First-principles data

Task: estimate the EAM (force field) result for Pt3Au2 [P-3m1].
Answer: stiffness matrix element C44 26.51 GPa, Poisson's ratio (Hill) 0.420, polycrystalline longitudinal sound velocity 3.503 km s⁻¹, transverse acoustic velocity v_T in polycrystalline form 1.299 km s⁻¹ and Debye characteristic temperature from elastic data 174.7 K

Task: estimate the PET-OMat-S (machine-learned potential) result for HfNiSi [P4/nmm].
Answer: stiffness matrix element C44 101.3 GPa, Poisson's ratio (Hill) 0.277, polycrystalline longitudinal sound velocity 5.321 km s⁻¹, transverse acoustic velocity v_T in polycrystalline form 2.957 km s⁻¹ and Debye characteristic temperature from elastic data 398.6 K

Q: What does SevenNet-0 (machine-learned potential) give for PtCu2In [I-4m2]?
A: The stiffness matrix element C44 is 35.08 GPa and the Poisson's ratio (Hill) is 0.410.

Task: estimate the DFT-PBEsol result for niobium tetratelluride [P4/mcc].
Answer: stiffness matrix element C44 11.76 GPa, Poisson's ratio (Hill) 0.272, polycrystalline longitudinal sound velocity 3.106 km s⁻¹, transverse acoustic velocity v_T in polycrystalline form 1.739 km s⁻¹ and Debye characteristic temperature from elastic data 188.4 K

Task: estimate the SevenNet-0 (machine-learned potential) result for LaZrAu2Ge2 [P-3m1].
Answer: stiffness matrix element C44 20.09 GPa, Poisson's ratio (Hill) 0.423, polycrystalline longitudinal sound velocity 3.479 km s⁻¹, transverse acoustic velocity v_T in polycrystalline form 1.272 km s⁻¹ and Debye characteristic temperature from elastic data 154.4 K

Task: estimate the DFT-PBEsol result for Mg3Zn3S4Te2 [P3m1].
Answer: stiffness matrix element C44 11.40 GPa, Poisson's ratio (Hill) 0.351, polycrystalline longitudinal sound velocity 4.534 km s⁻¹, transverse acoustic velocity v_T in polycrystalline form 2.170 km s⁻¹ and Debye characteristic temperature from elastic data 252.6 K

Task: estimate the PET-OMat-S (machine-learned potential) result for CoNiZn2 [P4/mmm].
Answer: stiffness matrix element C44 118.7 GPa, Poisson's ratio (Hill) 0.320, polycrystalline longitudinal sound velocity 5.221 km s⁻¹, transverse acoustic velocity v_T in polycrystalline form 2.688 km s⁻¹ and Debye characteristic temperature from elastic data 392.2 K

Task: estimate the SevenNet-0 (machine-learned potential) result for ScZn2BiO6 [R3].
Answer: stiffness matrix element C44 41.71 GPa, Poisson's ratio (Hill) 0.352, polycrystalline longitudinal sound velocity 5.690 km s⁻¹, transverse acoustic velocity v_T in polycrystalline form 2.722 km s⁻¹ and Debye characteristic temperature from elastic data 396.1 K

Task: estimate the MACE-MPA-0 (machine-learned potential) result for LaPtN [P42/mmc].
Answer: stiffness matrix element C44 30.23 GPa, Poisson's ratio (Hill) 0.349, polycrystalline longitudinal sound velocity 3.833 km s⁻¹, transverse acoustic velocity v_T in polycrystalline form 1.848 km s⁻¹ and Debye characteristic temperature from elastic data 233.8 K

Task: estimate the HSE12s result for Rb4TlBr5 [I4].
Answer: stiffness matrix element C44 4.20 GPa, highest phonon frequency at q = 0 for the cell used in the calculation 88.86 cm-1, Poisson's ratio (Hill) 0.286, polycrystalline longitudinal sound velocity 2.447 km s⁻¹, transverse acoustic velocity v_T in polycrystalline form 1.339 km s⁻¹ and Debye characteristic temperature from elastic data 128.7 K

Task: estimate the PET-OMat-S (machine-learned potential) result for PdNi5 [P-6m2].
Answer: stiffness matrix element C44 48.50 GPa, Poisson's ratio (Hill) 0.345, polycrystalline longitudinal sound velocity 5.452 km s⁻¹, transverse acoustic velocity v_T in polycrystalline form 2.651 km s⁻¹ and Debye characteristic temperature from elastic data 390.5 K

Task: estimate the MACE-MPA-0 (machine-learned potential) result for NbRu2Cu [P4/mmm] (remark: doubtful: it relaxed to a cell whose proportions differ from the given one's by over 8%).
Answer: stiffness matrix element C44 139.6 GPa, Poisson's ratio (Hill) 0.341, polycrystalline longitudinal sound velocity 6.019 km s⁻¹, transverse acoustic velocity v_T in polycrystalline form 2.960 km s⁻¹ and Debye characteristic temperature from elastic data 406.9 K

Task: estimate the PET-OMat-S (machine-learned potential) result for LiTlZrF6 [P312].
Answer: stiffness matrix element C44 9.96 GPa, Poisson's ratio (Hill) 0.324, polycrystalline longitudinal sound velocity 2.971 km s⁻¹, transverse acoustic velocity v_T in polycrystalline form 1.514 km s⁻¹ and Debye characteristic temperature from elastic data 193.0 K

Task: estimate the MACE-MPA-0+D3(BJ) (machine-learned potential) result for Ba2SrW2O9 [R-3m].
Answer: stiffness matrix element C44 50.67 GPa, highest phonon frequency at q = 0 for the cell used in the calculation 867.7 cm-1, Poisson's ratio (Hill) 0.270, polycrystalline longitudinal sound velocity 4.930 km s⁻¹, transverse acoustic velocity v_T in polycrystalline form 2.767 km s⁻¹ and Debye characteristic temperature from elastic data 378.9 K

Task: estimate the PET-OMAD-S (machine-learned potential) result for Y2ZrN3 [P-3m1].
Answer: stiffness matrix element C44 149.7 GPa, Poisson's ratio (Hill) 0.221, polycrystalline longitudinal sound velocity 7.696 km s⁻¹, transverse acoustic velocity v_T in polycrystalline form 4.604 km s⁻¹ and Debye characteristic temperature from elastic data 640.4 K

Task: estimate the MACE-MPA-0+D3(BJ) (machine-learned potential) result for Ca5OSe4 [I-4m2].
Answer: stiffness matrix element C44 1.82 GPa and Poisson's ratio (Hill) 0.419

Q: What does Stillinger-Weber (force field) give for ordered Cd0.2Zn0.8Se0.4Te0.6 [R3m]?
A: The stiffness matrix element C44 is 21.70 GPa, the Poisson's ratio (Hill) is 0.321, the polycrystalline longitudinal sound velocity is 4.072 km s⁻¹, the transverse acoustic velocity v_T in polycrystalline form is 2.089 km s⁻¹ and the Debye characteristic temperature from elastic data is 232.4 K.

Task: estimate the DFT-PBEsol result for YIn4P5 [I-4m2].
Answer: stiffness matrix element C44 -0.90 GPa

Q: What does PET-OMat-S (machine-learned potential) give for NbNiCuAl [P63mc]?
A: The stiffness matrix element C44 is 73.27 GPa, the Poisson's ratio (Hill) is 0.296, the polycrystalline longitudinal sound velocity is 5.997 km s⁻¹, the transverse acoustic velocity v_T in polycrystalline form is 3.228 km s⁻¹ and the Debye characteristic temperature from elastic data is 444.4 K.

Q: What does PET-MAD-S 1.6 (machine-learned potential) give for HgBe2SSe2 [P3m1]?
A: The stiffness matrix element C44 is 34.03 GPa, the Poisson's ratio (Hill) is 0.270, the polycrystalline longitudinal sound velocity is 4.370 km s⁻¹, the transverse acoustic velocity v_T in polycrystalline form is 2.454 km s⁻¹ and the Debye characteristic temperature from elastic data is 300.5 K.

Q: What does MACE-MPA-0 (machine-learned potential) give for LaBiScAlO6 [R3]?
A: The stiffness matrix element C44 is 68.09 GPa, the Poisson's ratio (Hill) is 0.280, the polycrystalline longitudinal sound velocity is 5.930 km s⁻¹, the transverse acoustic velocity v_T in polycrystalline form is 3.280 km s⁻¹ and the Debye characteristic temperature from elastic data is 469.2 K.

Q: What does PET-OMat-S (machine-learned potential) give for Ru2NiCu [R-3m]?
A: The stiffness matrix element C44 is 91.09 GPa, the Poisson's ratio (Hill) is 0.295, the polycrystalline longitudinal sound velocity is 5.814 km s⁻¹, the transverse acoustic velocity v_T in polycrystalline form is 3.133 km s⁻¹ and the Debye characteristic temperature from elastic data is 445.6 K.

Task: estimate the SevenNet-0 (machine-learned potential) result for AgRuAu2 [I-4m2] (remark: doubtful: it relaxed to a cell whose proportions differ from the given one's by over 8%).
Answer: stiffness matrix element C44 34.12 GPa, Poisson's ratio (Hill) 0.423, polycrystalline longitudinal sound velocity 3.393 km s⁻¹, transverse acoustic velocity v_T in polycrystalline form 1.236 km s⁻¹ and Debye characteristic temperature from elastic data 161.8 K

Task: estimate the DFT-PBEsol result for ordered In0.2Ga0.4Al0.4Sb [R3m].
Answer: stiffness matrix element C44 24.37 GPa, Poisson's ratio (Hill) 0.271, Vickers hardness (empirical model) 4.072 GPa, polycrystalline longitudinal sound velocity 4.111 km s⁻¹, transverse acoustic velocity v_T in polycrystalline form 2.304 km s⁻¹ and Debye characteristic temperature from elastic data 245.8 K

Q: What does PET-OMAD-S (machine-learned potential) give for MgNiP [P4/nmm]?
A: The stiffness matrix element C44 is 58.83 GPa, the Poisson's ratio (Hill) is 0.297, the polycrystalline longitudinal sound velocity is 6.156 km s⁻¹, the transverse acoustic velocity v_T in polycrystalline form is 3.308 km s⁻¹ and the Debye characteristic temperature from elastic data is 457.1 K.

Task: estimate the PET-OMat-S (machine-learned potential) result for In3B4P6As [R3m].
Answer: stiffness matrix element C44 42.50 GPa, Poisson's ratio (Hill) 0.284, Vickers hardness (empirical model) 6.547 GPa, polycrystalline longitudinal sound velocity 5.715 km s⁻¹, transverse acoustic velocity v_T in polycrystalline form 3.139 km s⁻¹ and Debye characteristic temperature from elastic data 401.4 K

Q: What does MACE-MPA-0 (machine-learned potential) give for Mg3Cd3Se5Te [P3m1]?
A: The stiffness matrix element C44 is 13.61 GPa, the Poisson's ratio (Hill) is 0.337, the polycrystalline longitudinal sound velocity is 3.739 km s⁻¹, the transverse acoustic velocity v_T in polycrystalline form is 1.855 km s⁻¹ and the Debye characteristic temperature from elastic data is 200.1 K.

Task: estimate the PET-OMat-S (machine-learned potential) result for Mg4AuTl [I422].
Answer: stiffness matrix element C44 9.65 GPa, Poisson's ratio (Hill) 0.384, polycrystalline longitudinal sound velocity 3.136 km s⁻¹, transverse acoustic velocity v_T in polycrystalline form 1.363 km s⁻¹ and Debye characteristic temperature from elastic data 162.1 K

Q: What does SevenNet-l3i5 (machine-learned potential) give for Zr4N2AsSb [P-6m2] (remark: doubtful: it relaxed to a cell whose proportions differ from the given one's by over 8%)?
A: The stiffness matrix element C44 is 54.73 GPa, the Poisson's ratio (Hill) is 0.366, the polycrystalline longitudinal sound velocity is 5.620 km s⁻¹, the transverse acoustic velocity v_T in polycrystalline form is 2.586 km s⁻¹ and the Debye characteristic temperature from elastic data is 339.4 K.

Task: estimate the DFT-PBEsol result for ordered Cd0.75Hg0.25S0.75Te0.25 [P3m1].
Answer: stiffness matrix element C44 12.35 GPa, Poisson's ratio (Hill) 0.374, polycrystalline longitudinal sound velocity 3.544 km s⁻¹, transverse acoustic velocity v_T in polycrystalline form 1.591 km s⁻¹ and Debye characteristic temperature from elastic data 178.1 K

Q: What does PET-MAD-S 1.6 (machine-learned potential) give for Al4NP2As [P-4m2]?
A: The stiffness matrix element C44 is 74.61 GPa, the Poisson's ratio (Hill) is 0.241, the Vickers hardness (empirical model) is 8.933 GPa, the polycrystalline longitudinal sound velocity is 7.609 km s⁻¹, the transverse acoustic velocity v_T in polycrystalline form is 4.445 km s⁻¹ and the Debye characteristic temperature from elastic data is 560.6 K.

Task: estimate the PET-MAD-S 1.6 (machine-learned potential) result for SrLa3Al8 [P3m1].
Answer: stiffness matrix element C44 39.64 GPa, Poisson's ratio (Hill) 0.231, polycrystalline longitudinal sound velocity 4.747 km s⁻¹, transverse acoustic velocity v_T in polycrystalline form 2.809 km s⁻¹ and Debye characteristic temperature from elastic data 326.5 K